Simulation summary

Formula	Case	Functional	Deformation energy of the surface [eV]	Adsorbate preparation energy [eV]	Interaction energy of the deformed adsorbate and surface [eV]	Nonlocal vdW term of the adsorption energy [eV]
WF6 on an otherwise clean Ru(0001) surface	associative (non-dissociative) adsorption at 0.99 nm⁻²	r2SCAN+rVV10	0.15	5.07	-6.51	-0.61
B2H6 adsorbed on fluorinated α-Al2O3(0001), with 15.3 bridging F per nm²	coverage 0.73 per nm², intact	r2SCAN+rVV10	0.00	0.00	-0.21	-0.15